When CsBa2YCl8 [P2/m] is calculated with r2SCAN+rVV10, the formation energy from the elements is -2.75 eV atom⁻¹. When SrScZn2Ga2 [P-3m1, #164] is calculated with r²SCAN, the formation energy from the elements is -0.54 eV atom⁻¹. We ran r2SCAN+rVV10 on La6GeSb2Te3 [C2/m, #12] and found that its formation energy from the elements is -1.66 eV atom⁻¹. When Rh5Pt4Zn [Pmmm] is calculated with r²SCAN, the formation energy from the elements is -0.08 eV atom⁻¹. When NbMnCoRu [F-43m, #216] is calculated with r²SCAN, the formation energy from the elements is -0.24 eV atom⁻¹. When Cs3KSb2O5 [Cm, #8] is calculated with r2SCAN+rVV10, the formation energy from the elements is -1.69 eV atom⁻¹. We ran r²SCAN on Ti8CoAu3 [P4/mmm, #123] and found that its formation energy from the elements is -0.34 eV atom⁻¹. When V4WIr5 [P4/mmm, #123] is calculated with r²SCAN, the formation energy from the elements is -0.50 eV atom⁻¹. We ran r²SCAN on Li2NpZrO6 [R3, #146] and found that its formation energy from the elements is -3.02 eV atom⁻¹. When FrCu3O2 [P-3m1, #164] is calculated with r²SCAN, the formation energy from the elements is -0.80 eV atom⁻¹. We ran r2SCAN+rVV10 on Ba2TiS4 [I4/mmm, #139] and found that its formation energy from the elements is -2.12 eV atom⁻¹. When La3CuN [P4/mbm, #127] is calculated with r2SCAN+rVV10, the formation energy from the elements is -0.64 eV atom⁻¹.